DFT results

When MoS2 (P63/mmc) is measured, the electron mass is 0.85 m_e (approximate, electron-doped surface layer, density of order 1e13 cm-2, ARPES). When rhombohedral MoS$_{2}$ (under +2.25% shear between [0001] and [11$\bar{2}$0]) is calculated with DFT (LDA) (remark: doubtful: the result may have an error that comes from the set-up or the analysis), the electron effective mass m* is 0.59 m_e. We ran DFT-PBE on trigonal SnSiGe$_{2}$ in P3m1, no. 156 and found that its formation enthalpy is 0.10 eV atom⁻¹. When LiNbO3-type ZnGeO$_{3}$ (+2% (10$\bar{1}$0) biaxial strain, out-of-plane dimension fixed) is calculated with DFT (LDA), the directionally averaged hole effective mass (harmonic mean) is 2.446 m_e, the total energy per atom referenced to zero strain is 10.86 meV atom⁻¹ and the mean in-plane stress (negative in compression) is 8.922 GPa. When In5AlSb2As4 in Pmm2 is calculated with LAK, the calculated E$_{g}$ is 0.49 eV. When Pb2MgSeTe2 in P-3m1 is calculated with DFT-PBE, the frequency of the lowest Γ-point optical mode (negative values denote imaginary frequencies) is 44.77 cm-1. When gamma-Si3N4 in Fd-3m is calculated with PW91 (remark: doubtful: it includes the strain energy of another functional's geometry), the relative energy vs. the P63/m polymorph is 122.8 meV atom⁻¹. When orthorhombic AuScF$_{4}$ in Cmmm, no. 65 (external pressure of 1 GPa) is calculated with PET-OMat-S (machine-learned potential), the mean atomic volume is 16.9 A^3/atom. We ran DFT-r2SCAN on K3LiO2 in Pn-3m (at 4 GPa) and found that its mean atomic volume is 17.6 A^3/atom.